Formula; Space group; System; observed; Functional; Result
YPtCu4; F-43m, no. 216; silver substitutional on copper, on 1 of 16 sublattice sites; -; DFT-LDA; "lattice constant a 6.929 Å; mean distance from the doped site to its 6 nearest neighbours 2.517 Å; change in volume per atom 1.885 %"
ordered W0.5Mo0.5S2; Pmma, no. 51; niobium substitutional on molybdenum, on 1 of 4 sublattice sites; -; PBE+D3(BJ); "lattice constant a 11.95 Å; lattice constant b 3.177 Å; lattice constant c 5.505 Å; mean distance from the doped site to its 6 nearest neighbours 2.433 Å; change in volume per atom 0.394 %"
Hf2N2S; P-3m1, no. 164; carbon substitutional on nitrogen, with 16.7% carbon; -; DFT (PBE); "lattice constant a 3.606 Å; lattice constant c 6.436 Å; mean distance from the doped site to its 4 nearest neighbours 2.175 Å; change in volume per atom 1.185 %"
NaMg4Sc; F-43m, no. 216; hafnium substitutional on scandium, on 1 of 4 sublattice sites; -; DFT (PBEsol); "lattice constant a 8.359 Å; mean distance from the doped site to its 16 nearest neighbours 3.463 Å; change in volume per atom -1.422 %"
BaAl2P2; P6_3/mmc, no. 194; germanium substitutional on phosphorus, on 1 of 12 sublattice sites; -; DFT (PBE); "lattice constant a 4.002 Å; lattice constant c 17.81 Å; mean distance from the doped site to its 3 nearest neighbours 2.531 Å; change in volume per atom 0.987 %"
HfSn; R-3m, no. 166; -; -; DFT (PBEsol); "lattice constant a 3.191 Å; lattice constant c 14.69 Å; density 11.43 g/cm³; mean distance to the nearest neighbour 3.064 Å; shortest distance between two atoms 3.064 Å"
Be4NiSi; F-43m; Zn substituting for Be, 1 in 16; -; DFT (PBEsol); "lattice constant a 6.008 Å; mean distance from the doped site to its 6 nearest neighbours 2.189 Å; change in volume per atom 3.848 %"
indium monoselenide; R3m, no. 160; -; a = 4, c = 24.946 Å (γ-3R, single crystal), density = 5.53 g/cm³ (rhombohedral); PBE+D3(BJ); "lattice constant a 4.025 Å; lattice constant c 24.83 Å; density 5.543 g/cm³; mean distance to the nearest neighbour 2.655 Å; mean spacing of the layers 8.276 Å"
Mg3Al2N4; C2/c, no. 15; sodium substitutional on magnesium (12-fold site), with 16.7% sodium; -; DFT (PBE); "lattice constant a 10.14 Å; lattice constant b 7.193 Å; lattice constant c 5.610 Å; mean distance from the doped site to its 12 nearest neighbours 2.502 Å; change in volume per atom 2.869 %"
GeSi3O8; P2/m; -; -; DFT (PBEsol); "lattice constant a 4.250 Å; lattice constant b 2.731 Å; lattice constant c 8.525 Å; β of the conventional cell 90.26 °"
marcasite-type FeSe2; Pnnm; S substituting for Se, 1 in 16; -; DFT (PBEsol); "lattice constant a 4.703 Å; lattice constant b 5.668 Å; lattice constant c 3.532 Å; mean distance from the doped site to its 4 nearest neighbours 2.325 Å; change in volume per atom -1.080 %"
Fe6Co5Ni; Pmmm; -; -; DFT (PBEsol); "lattice constant a 2.798 Å; lattice constant b 5.610 Å; lattice constant c 8.398 Å"
Zr5Al2C3; R-3m, no. 166; tin substitutional on aluminum, with 25% tin; -; DFT (PBEsol); "lattice constant a 3.313 Å; lattice constant c 51.47 Å; mean distance from the doped site to its 12 nearest neighbours 3.201 Å; change in volume per atom 0.707 %"
WMo3Se4Te4; P3m1, no. 156; bismuth substitutional on tellurium (site 2 of 4), on 1 of 12 sublattice sites; -; rVV10; "lattice constant a 3.473 Å; lattice constant c 27.38 Å; mean distance from the doped site to its 3 nearest neighbours 2.925 Å; change in volume per atom -0.104 %"
In3GaTe2Se2; P3m1, no. 156; arsenic substitutional on tellurium (next to 3 Ga), on 1 of 8 sublattice sites; -; PBE+D3(BJ); "lattice constant a 4.109 Å; lattice constant c 16.34 Å; mean distance from the doped site to its 3 nearest neighbours 2.479 Å; change in volume per atom -2.154 %"
NbSiC2; P6_3mc, no. 186; -; -; DFT-LDA; "lattice constant a 3.163 Å; lattice constant c 11.01 Å"